When TiPdNiSn (F-43m) is calculated with PET-OMat-S (machine-learned potential), the bulk modulus B is 147 GPa.
When V5Pd (C2/m) is calculated with SevenNet-l3i5 (machine-learned potential), the bulk modulus B is 162 GPa.
When BaLaSb (I4/mmm) is calculated with DFT-PBEsol (remark: doubtful: it relaxed to a cell whose proportions differ from the given one's by over 8%), the bulk modulus B is 35 GPa.
When Hf2ZrTiPd4Ge8 (I4mm) is calculated with DFT-PBEsol, the bulk modulus B is 134 GPa.
When Hf2Ni2Ga (P4/mbm) is calculated with SevenNet-0 (machine-learned potential), the bulk modulus B is 155 GPa.
When Ta4Mo3Ir (Pmmm) is calculated with hybrid DFT (HSE06), the bulk modulus B is 261 GPa.
We ran MACE-MPA-0 (machine-learned potential) on CrFePd3Pt3 (Amm2) and found that its bulk modulus B is 202 GPa.
We ran DFT-PBEsol on TiNbVSn (F-43m) and found that its bulk modulus B is 151 GPa.
When MnFe2Si (Fm-3m) is calculated with PET-OMat-S (machine-learned potential), the bulk modulus B is 272 GPa.
When Sc4CS3 (Cmmm) is calculated with PET-OMAD-S (machine-learned potential), the bulk modulus B is 107 GPa.
When Ba2CaZn11 (Immm) is calculated with DFT-PBEsol (remark: doubtful: the cells may differ in a second way, such as a distortion that only some of them made, so their differences needn't come from the stated change), the bulk modulus B is 44 GPa.
When Zr6CO2 (P-31m) is calculated with SevenNet-0 (machine-learned potential), the bulk modulus B is 145 GPa.